First-principles data

ordered InSe0.75S0.25 [R3m, rhombohedral] was studied in r2SCAN+D3(BJ), where its length of lattice vector a equals 3.985 Å and its unit cell dimension c equals 50.13 Å.